Calculated properties

When the reaction Mo(PhEt)2* + O* → Mo(cyclo[C(CHCH3)CHCHCHCHCH])(PhEt)* + OH* on Mo(111) (PhEt: ethylbenzene) is calculated with harmonic transition-state theory on rev-vdW-DF2 (remark: this method missed its lab check on barriers; an adsorbate's ring lies on the surface, and has nearly left its metal), the 200 °C forward rate constant per site at unit coverages, log10(k/s⁻¹) is 6.1, the 300 °C forward rate constant per site at unit coverages, log10(k/s⁻¹) is 7.1 and the 400 °C forward rate constant per site at unit coverages, log10(k/s⁻¹) is 7.9.

When the reaction ScCp2Cl* + SiH3* → ScCp2* + SiH3Cl* on Sc/Si-terminated ScSi(010) (axes c < a < b) is calculated with harmonic transition-state theory on RPBE//rev-vdW-DF2, the 200 °C forward rate constant per site at unit coverages, log10(k/s⁻¹) is -5.4, the 300 °C forward rate constant per site at unit coverages, log10(k/s⁻¹) is -2.5, the 400 °C forward rate constant per site at unit coverages, log10(k/s⁻¹) is -0.4 and the log10 of the reverse rate constant in s⁻¹ at 300 °C, per site at unit coverages is 9.7.

When the surface reaction of adsorbed Si2H6 with adsorbed F, giving adsorbed SiH3SiH2 and HF, on Si-terminated tetragonal WSi2(112) carrying 14.5 pre-adsorbed F per nm² (1.24 nm² surface supercell) is calculated with harmonic transition-state theory on optB88-vdW//rev-vdW-DF2 (remark: the same calculation in rev-vdW-DF2 missed its lab check on clean surfaces' barriers; the surface itself rearranges; the layer rearranges into a lower form than its reference; the layer has a lower arrangement that the search missed; the layer rearranges into a higher form than its reference, and a lower one may exist; may include a further rebuilding of the surface), the 200 °C forward rate constant per site at unit coverages, log10(k/s⁻¹) is -14.2, the 300 °C forward rate constant per site at unit coverages, log10(k/s⁻¹) is -9.7 and the 400 °C forward rate constant per site at unit coverages, log10(k/s⁻¹) is -6.5.

We ran harmonic transition-state theory on r2SCAN+rVV10//rev-vdW-DF2 on the splitting of surface-bound AlH(CH3)2 into surface-bound Al(CH3)2 and H on the Al/Ni-terminated (110) face of NiAl already carrying 5.3 CH3 adsorbates per square nanometer (0.94 nm² surface supercell) (remark: the same calculation in rev-vdW-DF2 missed its lab check on clean surfaces' barriers) and found that its log₁₀ of the forward rate constant kf (s⁻¹) at 200 °C is 10.7, its log₁₀ of the forward rate constant kf (s⁻¹) at 300 °C is 11.2, its log₁₀ of the forward rate constant kf (s⁻¹) at 400 °C is 11.5, its log10 of the reverse rate constant in s⁻¹ at 300 °C, per site at unit coverages is 10.0 and its log10(sr) at 300 °C, with sr the reactive sticking coefficient without blocking by the layer is 0.0.

When the dissociation of adsorbed NH3 to adsorbed NH2 and H on Ru(10-15) with 1.8 preadsorbed acetylacetonate ligands per nm² (1.69 nm² cell, acac: acetylacetonate) is calculated with harmonic transition-state theory on r2SCAN+rVV10//rev-vdW-DF2 (remark: the same calculation in rev-vdW-DF2 missed its lab check on clean surfaces' barriers), the log₁₀ of the forward rate constant kf (s⁻¹) at 200 °C is 1.8, the log₁₀ of the forward rate constant kf (s⁻¹) at 300 °C is 3.8, the log₁₀ of the forward rate constant kf (s⁻¹) at 400 °C is 5.1 and the log10 of the reverse rate constant in s⁻¹ at 300 °C, per site at unit coverages is -0.7.

We ran harmonic transition-state theory on rev-vdW-DF2 on the reaction Rh(cod)(Cp)* → Rh(cyclo[CCHCHCHCH])(cod)* + H* on Rh(100) (cod: 1,5-cyclooctadiene) (remark: this method missed its lab check on barriers) and found that its log₁₀ of the forward rate constant kf (s⁻¹) at 200 °C is 6.4, its log₁₀ of the forward rate constant kf (s⁻¹) at 300 °C is 7.5, its log₁₀ of the forward rate constant kf (s⁻¹) at 400 °C is 8.3 and its log10 of the reaction probability per gas-surface collision at 300 °C is 0.0.

We ran harmonic transition-state theory on optB88-vdW//rev-vdW-DF2 on CH3NH2(a) → CH2NH2(a) + H(a) on the Al-terminated (10-11) face of Ni2Al3 (remark: the same calculation in rev-vdW-DF2 missed its lab check on barriers) and found that its log₁₀ of the forward rate constant kf (s⁻¹) at 200 °C is -1.2, its log₁₀ of the forward rate constant kf (s⁻¹) at 300 °C is 1.1, its log₁₀ of the forward rate constant kf (s⁻¹) at 400 °C is 2.7, its log10 of the reverse rate constant in s⁻¹ at 300 °C, per site at unit coverages is -4.0 and its log10 of the reaction probability per gas-surface collision at 300 °C is -4.5.

We ran harmonic transition-state theory on rev-vdW-DF2 on the detachment of the hexafluoroacetylacetonato ligand from Ir(hfac)(CO)2 to form Ir(CO)2 on Ir(100) (reactant and both products adsorbed) (hfac: hexafluoroacetylacetonate) (remark: this method missed its lab check on barriers; the barrier may be too low, as DFT didn't follow the whole path; it probably has a faster way to split) and found that its log₁₀ of the forward rate constant kf (s⁻¹) at 200 °C is 2.4, its log₁₀ of the forward rate constant kf (s⁻¹) at 300 °C is 4.3, its log₁₀ of the forward rate constant kf (s⁻¹) at 400 °C is 5.7, its log10 of the reverse rate constant in s⁻¹ at 300 °C, per site at unit coverages is -2.4 and its log10 of the reaction probability per gas-surface collision at 300 °C is 0.0.

When CHNH2(a) → CHNH(a) + H(a) on the Si-terminated (110) face of Mo5Si3 is calculated with harmonic transition-state theory on r2SCAN+rVV10//rev-vdW-DF2 (remark: the same calculation in rev-vdW-DF2 missed its lab check on barriers), the log₁₀ of the forward rate constant kf (s⁻¹) at 200 °C is 0.7, the log₁₀ of the forward rate constant kf (s⁻¹) at 300 °C is 2.9, the log₁₀ of the forward rate constant kf (s⁻¹) at 400 °C is 4.5 and the log10 of the reverse rate constant in s⁻¹ at 300 °C, per site at unit coverages is -1.7.

When the reaction Al(C2H5)* + H* → Al* + C2H6* on Al-terminated D023-ZrAl3(110) is calculated with harmonic transition-state theory on RPBE//rev-vdW-DF2, the 200 °C forward rate constant per site at unit coverages, log10(k/s⁻¹) is -6.4, the 300 °C forward rate constant per site at unit coverages, log10(k/s⁻¹) is -2.9, the 400 °C forward rate constant per site at unit coverages, log10(k/s⁻¹) is -0.5 and the log10 of the reverse rate constant in s⁻¹ at 300 °C, per site at unit coverages is -5.3.

When the reaction Co(CH3CH(CH3)NC(CH2)NCH(CH3)CH3)(iPr-amd)* → Co(iPr-amd)* + CH3CH(CH3)NC(CH2)NCH(CH3)CH3* on Co/Si-terminated CoSi2(110) (iPr-amd: N,N'-diisopropylacetamidinate) is calculated with harmonic transition-state theory on RPBE//rev-vdW-DF2 (remark: no saddle was found on the path), the log₁₀ of the forward rate constant kf (s⁻¹) at 200 °C is 7.8, the log₁₀ of the forward rate constant kf (s⁻¹) at 300 °C is 8.7, the log₁₀ of the forward rate constant kf (s⁻¹) at 400 °C is 9.4 and the log10 of the reverse rate constant in s⁻¹ at 300 °C, per site at unit coverages is -11.9.

When the reaction Al(C2H5)2(dmap)* → Al(C2H5)2* + dmap* on Al-terminated θ-CuAl2(001) (dmap: 1-dimethylamino-2-propoxide) is calculated with harmonic transition-state theory on RPBE//rev-vdW-DF2 (remark: no saddle, and the path may rise further), the log₁₀ of the forward rate constant kf (s⁻¹) at 200 °C is 9.2, the log₁₀ of the forward rate constant kf (s⁻¹) at 300 °C is 10.0, the log₁₀ of the forward rate constant kf (s⁻¹) at 400 °C is 10.5, the log10 of the reverse rate constant in s⁻¹ at 300 °C, per site at unit coverages is 10.6 and the log10 of the reaction probability per gas-surface collision at 300 °C is -8.3.

When the reaction Ru(Me-amd)(CO)2* → Ru(Me-amd)(CO)* + CO* on Al/Ru-terminated RuAl(110) (Me-amd: N,N'-dimethylacetamidinate) is calculated with harmonic transition-state theory on r2SCAN+rVV10//rev-vdW-DF2 (remark: the same calculation in rev-vdW-DF2 missed its lab check on barriers; an earlier saddle may be higher; the slab's lower magnetic state isn't used), the log₁₀ of the forward rate constant kf (s⁻¹) at 200 °C is 9.9, the log₁₀ of the forward rate constant kf (s⁻¹) at 300 °C is 10.2, the log₁₀ of the forward rate constant kf (s⁻¹) at 400 °C is 10.5 and the log10 of the reverse rate constant in s⁻¹ at 300 °C, per site at unit coverages is 8.6.

When COOH* → CO2* + H* on Hf/N-terminated HfN(100) is calculated with harmonic transition-state theory on rev-vdW-DF2 (remark: this method missed its lab check on barriers), the log₁₀ of the forward rate constant kf (s⁻¹) at 200 °C is 3.1, the log₁₀ of the forward rate constant kf (s⁻¹) at 300 °C is 4.8, the log₁₀ of the forward rate constant kf (s⁻¹) at 400 °C is 6.0 and the log10 of the reverse rate constant in s⁻¹ at 300 °C, per site at unit coverages is -1.5.

We ran harmonic transition-state theory on r2SCAN+rVV10//rev-vdW-DF2 on Ta(CH3)Cl2* → Ta(CH3)Cl* + Cl* on the N-terminated ε-TaN(10-11) surface (remark: the same calculation in rev-vdW-DF2 missed its lab check on barriers) and found that its log₁₀ of the forward rate constant kf (s⁻¹) at 200 °C is 9.1, its log₁₀ of the forward rate constant kf (s⁻¹) at 300 °C is 9.6, its log₁₀ of the forward rate constant kf (s⁻¹) at 400 °C is 10.0 and its log10 of the reverse rate constant in s⁻¹ at 300 °C, per site at unit coverages is 5.5.

We ran harmonic transition-state theory on rev-vdW-DF2 on the reaction Si2Cl6* → 2 SiCl3* on Co/Si-terminated CoSi(100) precovered with 0.6 iPr-dad per nm² (1.56 nm² cell, iPr-dad: 1,4-diisopropyl-1,4-diazabutadiene) (remark: this method missed its lab check on clean surfaces' barriers; an adsorbed state may be short-lived; the saddle is mainly another motion than the bond's breaking; may be too fast, as any rise to the separated fragments isn't counted; further bonds break past the saddle) and found that its log₁₀ of the forward rate constant kf (s⁻¹) at 200 °C is 11.6, its log₁₀ of the forward rate constant kf (s⁻¹) at 300 °C is 11.9 and its log₁₀ of the forward rate constant kf (s⁻¹) at 400 °C is 12.1.

When CH3CH(CH3)O* → CH3C(CH3)O* + H* on Si/Ti-terminated Ti5Si3(0001) is calculated with harmonic transition-state theory on RPBE//rev-vdW-DF2 (remark: the program warned about an electronic state; the barrier may be too low, as DFT didn't follow the whole path), the log₁₀ of the forward rate constant kf (s⁻¹) at 200 °C is 2.1, the log₁₀ of the forward rate constant kf (s⁻¹) at 300 °C is 3.9, the log₁₀ of the forward rate constant kf (s⁻¹) at 400 °C is 5.2 and the log10 of the reverse rate constant in s⁻¹ at 300 °C, per site at unit coverages is -0.8.

When MoI4* → MoI3* + I* on Cl-precovered, Si-terminated tetragonal MoSi2(112) (8.1 Cl/nm²) (1.24 nm² surface supercell) is calculated with harmonic transition-state theory on r2SCAN+rVV10//rev-vdW-DF2 (remark: the same calculation in rev-vdW-DF2 missed its lab check on clean surfaces' barriers; the surface itself rearranges; it may split as it lands; the layer has a lower arrangement that the search missed; the layer rearranges into a higher form than its reference, and a lower one may exist; may include a further rebuilding of the surface; no saddle, and the path may rise further; may be too fast, as any rise to the separated fragments isn't counted), the log₁₀ of the forward rate constant kf (s⁻¹) at 200 °C is -6.9, the log₁₀ of the forward rate constant kf (s⁻¹) at 300 °C is -3.7 and the log₁₀ of the forward rate constant kf (s⁻¹) at 400 °C is -1.4.

When the splitting of SiF2N(CH3)2* into N(CH3)2* and SiF2* on the (010) face of NiSi terminated by nickel and silicon (b the shortest axis, c the longest) is calculated with harmonic transition-state theory on RPBE//rev-vdW-DF2, the log₁₀ of the forward rate constant kf (s⁻¹) at 200 °C is 6.7, the log₁₀ of the forward rate constant kf (s⁻¹) at 300 °C is 7.8, the log₁₀ of the forward rate constant kf (s⁻¹) at 400 °C is 8.6 and the log10 of the reverse rate constant in s⁻¹ at 300 °C, per site at unit coverages is 6.9.

When scission of a ring bond in cyclo[CCHCH(O)CHCH]*, yielding CHCCHCHCHO*, on Pt(111) is calculated with harmonic transition-state theory on RPBE//rev-vdW-DF2, the log₁₀ of the forward rate constant kf (s⁻¹) at 200 °C is 6.0, the log₁₀ of the forward rate constant kf (s⁻¹) at 300 °C is 7.4, the log₁₀ of the forward rate constant kf (s⁻¹) at 400 °C is 8.4 and the lg(k_rev/s⁻¹) at 300 °C is 1.2.

We ran harmonic transition-state theory on rev-vdW-DF2 on SiBr2Cl* dissociation to SiBrCl* and Br* on C54-phase TiSi2(131) with mixed Si/Ti termination (indexed with a < b < c) (remark: this method missed its lab check on barriers; the saddle is mainly another motion than the bond's breaking; further bonds break past the saddle) and found that its log₁₀ of the forward rate constant kf (s⁻¹) at 200 °C is 6.8, its log₁₀ of the forward rate constant kf (s⁻¹) at 300 °C is 7.8, its log₁₀ of the forward rate constant kf (s⁻¹) at 400 °C is 8.4 and its log10 of the reverse rate constant in s⁻¹ at 300 °C, per site at unit coverages is -2.2.

We ran harmonic transition-state theory on RPBE//rev-vdW-DF2 on the reaction Ni(CH2CHCH2)(Cp)* + H* → Ni(CH2CHCH2)* + CpH* on Si-terminated NiSi2(111) precovered with 5.2 H per nm² (1.15 nm² surface supercell) (remark: the barrier may be too high, as the path starts above the reactants' lowest state; the barrier may be too low, as DFT didn't follow the whole path; a lower path may have been missed; DFT didn't follow the whole path; may be too fast, as any rise to the separated fragments isn't counted) and found that its 200 °C forward rate constant per site at unit coverages, log10(k/s⁻¹) is -0.4, its 300 °C forward rate constant per site at unit coverages, log10(k/s⁻¹) is 2.0 and its 400 °C forward rate constant per site at unit coverages, log10(k/s⁻¹) is 3.8.